Computed values

PBEsol, with HSE06's band energies run on GeO2S4Si4 [I-4m2], carriers: both finished: acoustic phonons' share of the electrons' resistance, to the nearest 5% = 5 %, electrons' density-of-states mass on HSE06's bands = 0.80 mₑ, hole mobility from full matrix elements, along the best axis = 36 cm²/(V s), hole mobility in the basal plane, where the crystal is tetragonal, trigonal or hexagonal = 36 cm²/(V s), hole mobility along c, where the crystal is tetragonal, trigonal or hexagonal = 4 cm²/(V s), weighted hole mobility, the mobility times the density-of-states mass to the power 3/2 = 47 cm²/(V s)
PBEsol, with HSE06's band energies run on Al5AsP4 [I-4], carriers: electrons finished: acoustic phonons' share of the electrons' resistance, to the nearest 5% = 15 %, electrons' density-of-states mass on HSE06's bands = 0.74 mₑ, valley factor of the electrons = 3.3
PBEsol, with HSE06's band energies run on Cd3HgS4 [P-43m] finished: acoustic phonons' share of the electrons' resistance, to the nearest 5% = 5 %, momentum relaxation time of electrons = 45 fs, electron mobility from full matrix elements, along the best axis = 510 cm²/(V s), size of the Seebeck coefficient with 10¹⁸ electrons per cm³, by that model = 220 μV/K, electrons' density-of-states mass on HSE06's bands = 0.15 mₑ, weighted electron mobility, the mobility times the density-of-states mass to the power 3/2 = 29 cm²/(V s)
PBEsol, with HSE06's band energies run on ZnIn2GeN4 [I-42m], carriers: electrons finished: acoustic phonons' share of the electrons' resistance, to the nearest 5% = 5 %, electrons' density-of-states mass on HSE06's bands = 0.13 mₑ